First-principles data

Calculations on the initial uptake of tricarbonyl(trimethylenemethane)ruthenium after the inhibitor (dimethylamino)trimethylsilane (100 Pa; a full layer wherever it stays) on Si0.5Ge0.5(100)-(2×1), with one H on each dimer atom versus amorphous SiO2 with 4.1 OH per nm² (precursor at 10 Pa) with transition-state theory on rev-vdW-DF2//r²SCAN+rVV10 (no better than guessing on published processes) (remark: this method missed its lab check on sticking probabilities; first steps on ideal surfaces, not a film's selectivity; one patch of a glass that a learned potential made; the limits are for a further step that takes 1 s or no time; the reference surface relaxed to a lower form; the slab has a lower form; this approach missed its lab check on selectivity; uptake on H-terminated SiGe is rough; uptake on SiO2 is rough) yield a lower bound on log10 of the ratio of the uptake rate on H-terminated SiGe to that on SiO₂ at 150 °C of 19.2, a lower bound on log10 of the ratio of the uptake rate on H-terminated SiGe to that on SiO₂ at 250 °C of 15.7, an upper bound on log10 of the uptake rate ratio of H-terminated SiGe to SiO₂ at 150 °C of 24.4 and an upper bound on log10 of the uptake rate ratio of H-terminated SiGe to SiO₂ at 250 °C of 21.2.